Hf₂TeSeS₂, 2D sheet by DFT (LDA) → average electron effective mass 0.38 m_e
GaAl₃P₃As (R3m, #160), uniaxially strained by +1.2% along [0001] by DFT (LDA) → average electron effective mass 0.33 m_e
MgCd₃Zn₃O₇ (Cm, #8) by revPBE+D3 → average electron effective mass 0.13 m_e
TaNbO₅ (Pm, #6), uniaxially strained by +1% along [100] by DFT-PBEsol → average electron effective mass 0.61 m_e
stannous sulfide, 2D sheet by DFT-PBEsol (remark: doubtful) → average electron effective mass 0.15 m_e
ScSb₃Se₂Te₄ (Pm, #6) by PBE+D3(BJ) → average electron effective mass 0.27 m_e
Hf₂SnSiO₈ (Imm2, #44) by DFT-PBEsol → average electron effective mass 0.38 m_e
HfSi₅N₈ (I4̄, #82) by GFN1-xTB (tight binding) → average electron effective mass 4.36 m_e
Ga₅AlP₄As₂ (P3m1, #156), uniaxially strained by -1.6% along [112̄0] by DFT-PBEsol (remark: doubtful: the gap is so narrow that the bands may be inverted) → average electron effective mass 0.21 m_e
MgZn₃S₂Se₂ (P3m1, #156) by DFT-PBEsol → average electron effective mass 0.15 m_e
SrAl₂ZrO₆ (R32, #155) by DFT-PBEsol (remark: doubtful) → average electron effective mass 1.76 m_e
Sc3In2N5 (I4/mmm) by DFT-PBE → average electron effective mass 0.27 m_e
Ca₂AlTaO₆ (P4/mmm, #123) by rev-vdW-DF2 (remark: doubtful) → average electron effective mass 0.41 m_e
RbYCdN2 (P-4m2) by AM05 (remark: doubtful: the gap is so narrow that the bands may be inverted) → average electron effective mass 0.23 m_e
ScGe₂SbSe₅ (P3m1, #156), biaxial ε_∥ = -2.25%, (0001) plane by DFT (LDA) (remark: doubtful: the gap is so narrow that the bands may be inverted) → average electron effective mass 0.58 m_e
Ba₂WTeO₈ (I4̄, #82) by DFT-PBEsol → average electron effective mass 0.93 m_e
Sc3Ga2N5 (C2/m) by DFT-r2SCAN → average electron effective mass 0.50 m_e
Cd₂Zn₂S₃Se (P3m1, #156) by DFT-PBEsol → average electron effective mass 0.12 m_e
orthorhombic strontium dihydride by optB88-vdW → average electron effective mass 0.62 m_e
Sr₂ZnTeO₆ (C2/m, #12), biaxial ε_∥ = +1.5%, (001) plane by DFT-PBEsol → average electron effective mass 0.37 m_e
Ba₂ZrTiO₆ (Fm3̄m, #225), biaxial ε_∥ = +0.5%, (001) plane by DFT-PBEsol → average electron effective mass 0.60 m_e
AlBN₂ (P3m1, #156), biaxial ε_∥ = +1.5%, (0001) plane by GLLB-SC (remark: doubtful) → average electron effective mass 1.12 m_e
GeSiO₄ (P2₁, #4), biaxial ε_∥ = -0.75%, (001) plane by DFT-PBEsol → average electron effective mass 0.56 m_e
MgScGaSnN₄ (Pm, #6) by DFT-r2SCAN → average electron effective mass 0.24 m_e
GeSi₁₁ (P3m1, #156) by DFT-PBE → average electron effective mass 0.28 m_e
zirconium chloride (P2/c, #13), pressure: 6 GPa by r2SCAN+D3(BJ) → average electron effective mass 1.26 m_e
zinc tin trioxide (Pnma, #62) by PBE+D3 → average electron effective mass 0.15 m_e
YTaBr₂Cl₆ (P1, #1), uniaxially strained by +1% along [001], zero transverse strain by PBE+D3(BJ) (remark: doubtful) → average electron effective mass 2.26 m_e
CePdSn (F4̄3m, #216) by r2SCAN+rVV10 (remark: doubtful: the gap is so narrow that the bands may be inverted) → average electron effective mass 6.21 m_e
YGa₂AlO₆ (R3, #146) by DFT-PBE → average electron effective mass 0.33 m_e
YScGa4N6 (Cm), +0.8% biaxial strain in the (100) plane by DFT (LDA) → average electron effective mass 0.45 m_e
Al₄As₃Sb (R3m, #160), pressure: 8 GPa by DFT-PBE → average electron effective mass 0.31 m_e